Q: What does PBEsol on HSE06 geometries give for a silicon–zirconium defect pair (Si_Al–Zr_Al) in corundum (aluminium oxide) (charge -1, spin 1/2, about C1 symmetry, nucleus: Zr with 6 O at 2.10 to 2.23 Å, part of the defect and with the most spin) (remark: not checked against measurements; this charge is never the stable one)?
A: The quadrupolar coupling constant of ⁹¹Zr is 25.5 MHz.

Q: What does harmonic transition-state theory on optB88-vdW//rev-vdW-DF2 give for the dissociation of adsorbed CH3CHNCH3 into adsorbed CH3CNCH3 and H on Ni/Si-terminated NiSi(010) (b < a < c setting) (remark: the same calculation in rev-vdW-DF2 missed its lab check on barriers)?
A: The log10 of the rate constant of the forward reaction in s⁻¹ at 200 °C is 7.0, the log10 of the rate constant of the forward reaction in s⁻¹ at 300 °C is 8.2, the log10 of the rate constant of the forward reaction in s⁻¹ at 400 °C is 9.0, the log10 of the reverse reaction rate per site in s⁻¹ at unit coverages and 300 °C is 6.4 and the log₁₀ of the surface reaction probability per collision from the gas phase at 300 °C is 0.0.